With r²SCAN, we obtain for ZnAl2HfN4 in Pm (remark: doubtful) a mh* (harmonic average over directions) of 3.725 m_0.
With r²SCAN, we obtain for Li8SnGeO8 in Amm2 (+1.5% shear strain between [010] and [001]) a mh* (harmonic average over directions) of 1.573 m_0, a 50th-percentile optical transition energy of 10.25 eV, a strain-induced change in total energy of 0.295 meV atom⁻¹ and a shearing stress (τ) of 0.615 GPa.
Calculations on Rb3KCu2Sb2 in Pm (uniaxial [100] strain of -3.6%, laterally clamped) with r²SCAN (remark: doubtful) yield a mh* (harmonic average over directions) of 1.940 m_0.
With MS0, we obtain for C10H8N2Te2 in P2_1/c (remark: doubtful) a mh* (harmonic average over directions) of 1.586 m_0.
With r2SCAN+D3(BJ), we obtain for C6H4Br2O2Se in Pc (at 1.5 GPa) (remark: doubtful) a mh* (harmonic average over directions) of 3.773 m_0.
Calculations on C3H3BrN2O3 in P2_1/m ((001) in-plane biaxial strain of -0.5%) with LDA (remark: doubtful) yield a mh* (harmonic average over directions) of 2.865 m_0.
With GGA-PBEsol, we obtain for BaRhO6I in P312 (at 15 GPa) (remark: doubtful: two programs disagree under PBEsol) a mh* (harmonic average over directions) of 2.196 m_0.
With GGA-PBEsol, we obtain for In2AlN3 in P3m1 a mh* (harmonic average over directions) of 0.221 m_0.